Compound & Case & Method & Remark & Result \\
\hline
Si(100)-(2×1), with one Cl on each dimer atom & reaction Cl* + SiH4 → H* + SiH3Cl, 1.18 nm² cell & r2SCAN+rVV10 & - & Si–Cl separation at the saddle point for the bond that forms 2.45 Å; H–Si separation at the saddle point for the bond that forms 1.62 Å; d_TS(Cl–Si) of the bond cleaved in the reaction 2.42 Å; d_TS(Si–H) of the bond cleaved in the reaction 1.71 Å; lower bound on ν_imag of the transition state 322 cm⁻¹; zero-point vibrational energy (ZPVE) correction to the transition-state energy vs separated reactants 0.04 eV \\
Si0.5Ge0.5(100)(2×1) at 1 ML H coverage (one H on each dimer atom) & reaction Si-H* + PCl3 → Si-Cl* + PHCl2, slab cell with a surface area of 1.22 nm² & r2SCAN+rVV10 & one random arrangement of the alloy; the saddle covers only part of the step & Si–Cl separation at the saddle point for the bond that forms 3.51 Å; P–H separation at the saddle point for the bond that forms 1.72 Å; d_TS(Si–H) of the bond cleaved in the reaction 1.58 Å; lower bound on ν_imag of the transition state 69 cm⁻¹ \\
α-cristobalite SiO2(101) with 4.9 single Si-OH groups per nm² & etch step (*O)2(*S)SiF + HCl(g) → (*O)(*S)SiClF + *OH (HCl breaking the Si-O back bond; S in place of one of the site's O neighbours), A = 1.63 nm² per surface cell & r2SCAN+rVV10 & - & silicon-chlorine distance in the transition-state geometry, for the bond that forms 2.46 Å; oxygen-hydrogen distance in the transition-state geometry, for the bond that forms 0.99 Å; Cl-H separation at the saddle point (bond broken in the reaction) 2.14 Å; Si-O separation at the saddle point (bond broken in the reaction) 1.82 Å; ν_imag of the transition state (lower bound) 142 cm⁻¹ \\
bare Cu(111) & reaction Si(nPr)Cl3 → SiC3H7Cl2* + Cl* (Si(nPr)Cl3 = trichloro(propyl)silane), 0.88 nm² cell & r2SCAN+rVV10 & - & d_TS(Si–Cl) of the bond cleaved in the reaction 2.19 Å; lower bound on ν_imag of the transition state 172 cm⁻¹ \\